Simulation summary

- C3 Ge3 Si2 (space group P3m1): PET-OMat-S (machine-learned potential) atomic volume 14.8 Å³ per atom
- Ag₂ZnSnS₄ (silver zinc tin sulfide) (space group Pmn2₁): PBEsol lattice parameter a 7.692 angstrom, b lattice parameter 7.033 angstrom, c 6.578 angstrom, theoretical density 4.928 g cm⁻³, average nearest-neighbour interatomic distance 2.374 angstrom, shortest interatomic distance involving Sn 2.409 angstrom; vs measured: Ag2ZnSnS4 (pirquitasite, I-4): density 4.822 g/cm³ (X-ray density, natural mineral)
- Co8 Mo1 Ta1 Ti2 (space group P3m1): PBE+rVV10L average DOS within approximately ±0.4 eV of the Fermi level 1.518 states/eV per atom, spin polarization near the Fermi level -9.57 %, largest atomic spin magnetic moment 1.011 μ_B
- C1 Si2 Sn1 (space group R3m), pressurized to 2 GPa: LDA average DOS within approximately ±0.2 eV of the Fermi level 0.251 states/eV per atom, average band velocity magnitude at E_F 10.27 10⁵ m/s
- gamma-CuTi-type TiAg, uniaxial [100] strain of -1.5%: PBEsol lowest zone-center optical phonon frequency (negative if imaginary) 94.64 1/cm
- Au1 Pd1 Sn8 (space group C222), ε_biax = +2% in the (001) plane: PBE (remark: doubtful) strain energy 5.138 meV per atom
- ordered FeSe₀.₅Te₀.₅ (space group P6̄m2): PBE average DOS within approximately ±0.2 eV of the Fermi level 1.027 states/eV per atom, average band velocity magnitude at E_F 2.857 10⁵ m/s, spin polarization near the Fermi level -48.87 %, largest atomic spin magnetic moment 2.362 μ_B
- In1 N6 Sc2 Y3 (space group P2/m): LDA (remark: doubtful: it includes the strain energy of another functional's geometry) E_form -1.80 eV per atom
- Fe3 Se1 Te2 (space group P4mm), uniaxial [100] strain of -1.5%: PBE+D3(BJ) c 18.28 angstrom, theoretical density 7.220 g cm⁻³, average nearest-neighbour interatomic distance 2.467 angstrom, shortest Te–X distance (X in the first shell) 2.556 angstrom, longest Te–neighbour distance in the first coordination sphere 2.577 angstrom, avg. transverse strain ε_T 0.594 %
- La1 Na1 O12 Sr2 Ti4 (space group P4̄2m), ε_biax = +1.6% in the (001) plane: HSE03 theoretical E_g^dir 3.012 eV
- Au1 Br4 Sc1 (space group C2/m): PBE+D3(BJ) lowest zone-center optical phonon frequency (negative if imaginary) -38.43 1/cm
- ordered K₀.₅Li₀.₅TaO₃ (space group R32): PBEsol theoretical E_g^dir 2.526 eV
- Na4PtPdC4 (space group P-3m1): PBEsol E_form 0.05 eV per atom
- Cu2 In1 La1 O4 (space group C2/m), +2% equibiaxial strain in (001), other strain components zero: PBE average nearest-neighbour interatomic distance 1.971 angstrom, shortest In–X distance (X in the first shell) 2.216 angstrom, longest In–neighbour distance in the first coordination sphere 2.335 angstrom
- C1 In1 Nb1 Sc1 (space group P6̄m2): PET-OMat-S (machine-learned potential) E_form -0.55 eV per atom
- ordered Zr₀.₅Ti₀.₅N (space group P6̄m2): PBEsol (remark: doubtful) average band velocity magnitude at E_F 4.262 10⁵ m/s